Simulation summary

second transition state in the aqueous cleavage of the B-O bond of B(OH)F-OSi(OH)3 (a cluster model of borosilicate glass) by OH⁻, 3 further explicit waters, etchant at 1 mol/L, associative path; at this point: B-O breaks
functional: B3LYP-D4/C-PCM
B-O bond distance (bond to the leaving group): 2.285 Å
imaginary frequency magnitude: 131 cm⁻¹

B(OH)2-OB(OH)2 in water, starting species, no attack yet on the dash-marked bond
functional: B3LYP-D4/C-PCM
B-O bond distance (bond to the leaving group): 1.382 Å